| Crystal | Symmetry | Functional | Mean electron effective mass [electron masses] |
|---|---|---|---|
| PbLaSbO$_{6}$ | P312, no. 149 | r²SCAN | 0.54 |
| La4AuO4I3 | Amm2 | r²SCAN | 0.89 |
| pyroxene CaZnGe$_{2}$O$_{6}$ | - | r²SCAN | 0.36 |
| Li$_{3}$YN$_{2}$ (lithium yttrium nitride) | P$\bar{3}$m1, no. 164 | r²SCAN | 0.51 |
| HfSe$_{3}$ (hafnium selenide) | P2$_{1}$/m, no. 11 | r²SCAN+rVV10 | 0.39 |
| CaZn$_{2}$AsP | Pnma, no. 62 | r²SCAN | 0.35 |
| K$_{2}$Pt$_{3}$Te$_{4}$ (potassium platinum telluride) | Fmmm, no. 69 | r²SCAN+rVV10 | 0.53 |
| KAgO | Cmme | r²SCAN | 0.97 |
| LiBiOS | P4/nmm, no. 129 | r²SCAN+rVV10 | 0.20 |
| CuGeSiP$_{3}$ | Cc, no. 9 | r²SCAN+rVV10 | 0.35 |
| Cs$_{2}$HgMnCl$_{6}$ (cesium mercury manganese chloride) | Fm$\bar{3}$m, no. 225 | r²SCAN+U+rVV10 | 0.32 |
| CaAgVO$_{4}$ (calcium silver vanadium oxide) | Cmcm, no. 63 | r²SCAN | 1.58 |
| SrCaPb2S4 | P4mm | r²SCAN | 0.31 |
| Zn$_{3}$SiO$_{5}$ | R3m, no. 160 | r²SCAN | 0.43 |
| demicheleite-(I) (BiSI) | Pnma, no. 62 | r²SCAN | 0.41 |
| CaAc$_{2}$O$_{3}$Te | C2/m, no. 12 | r²SCAN | 0.88 |